When chalcopyrite-type CuPN$_2$ is calculated with HSE, the calculated E$_g$ (direct) is 3.66 eV.